Calculated properties

[DFT-PBE] GaBAsSb (Pmm2): shear modulus (VRH average) = 48.54 GPa, E_VRH = 119.1 GPa